{"compound": "a free-standing (001) film of 6 cation layers cut from polar orthorhombic (Pca21) HfO2", "system": "polar axis c, with 2 NH3 taken up on each face per 26 Å² cell, faces named by its polarization as cut", "method": "r2SCAN+rVV10", "remark": "not checked against measurements; the film left that phase as it relaxed, and what it became depends on the search; sensitive to the arrangement of H", "vacuum level at the polarization's positive face minus that at its negative face [eV]": 0.01}